Calculated properties

We ran r2SCAN ΔSCF on r2SCAN+rVV10 geometries on an N atom (in C16H41HfN4; bonded to 2 C and Hf; N-C 1.46 Å, N-Hf 2.11 Å) of reacted Hf(NEt2)4 (turned into C16H41HfN4 (with H from the slab, on O)) on α-cristobalite SiO2(101) surface with 4.9 single silanol groups per nm² (adsorbed at a surface density of 0.61 × 10¹⁴ per cm²) (remark: its lab check passed, but had no case like this; other products may be lower) and found that its core-level N 1s binding energy (from the vacuum level of the adsorbate-free surface, calibrated to one measured line) is 402.02 eV.
We ran r2SCAN ΔSCF on r2SCAN+rVV10 geometries on an N atom (bonded to 2 N, and to Ni of the surface) of intact adsorbed benzotriazole on bare NiAl(110) (coverage 1.08 per nm²) (remark: its lab check passed, but had no case like this) and found that its core-level N 1s binding energy (from the Fermi level, calibrated to one measured line) is 400.23 eV.